Computed values

HSE06 hybrid DFT gives the complex formed by F incorporated on the O sublattice and Sc incorporated on the Zr sublattice in m-ZrO2 (charge +1, spin 1/2, on the O site with 3 Zr at a mean 2.09 Å, about C1 symmetry, nucleus: Sc with 6 O at 2.08 to 2.22 Å and 1 F at 2.19 Å, part of the defect, 2.16 Å from the atom with the most spin) (remark: transition-metal guests' couplings missed their lab check) a smallest-magnitude principal value of the ⁴⁵Sc hyperfine tensor of -11.5 MHz, a ⁴⁵Sc A-tensor principal component of intermediate magnitude of -11.9 MHz, a ⁴⁵Sc A-tensor principal component of largest magnitude of -12.6 MHz and a ⁴⁵Sc contact hyperfine coupling due to core spin polarization of 1.02 MHz.